- MnPt (001)/WSe2 (0001) interface: r²SCAN+rVV10 with HSE06 band edges (remark: this method failed a lab check: a barrier's change between two metals on one substrate) electron barrier height 0.65 eV, hole barrier height 0.77 eV
- Au (001)/anatase-structured TiO2 (001) interface: r²SCAN+rVV10 with HSE06 band edges electron barrier height 0.39 eV [observed: Au on TiO2: Schottky barrier for electrons 1 eV (film, approximate, air pressure lowered to 40 mbar, current-voltage)]